Calculated properties

1. amorphous InGaZnO4 surface with OH at an areal density of 6.9 nm⁻², surface Ga atom (bonded to 5 O; 4.4 Å below the adsorbate-free surface's top heavy atom) beside intact adsorbed MgCp2, 0.86 nm⁻² coverage: r2SCAN+rVV10 (remark: one small patch, and a learned potential made the glass; the surface is metastable, as it has a lower form; partly dissociated, with a bond stretched by over 18%; a bond of the surface opens) min. Ga-O bond distance 1.86 Å, distance from Ga to its farthest bonded O neighbor 2.03 Å